r2SCAN run on Rh (fcc) sigma-9 (221)[1-10] symmetric tilt boundary containing Co, solute replacing Rh at 0.6 Å from the GB plane, coverage of 1 atom per 0.87 nm² (remark: this method missed its lab check) finished: energy change on moving the solute from a substitutional site in bulk Rh to the segregation site = -0.09 eV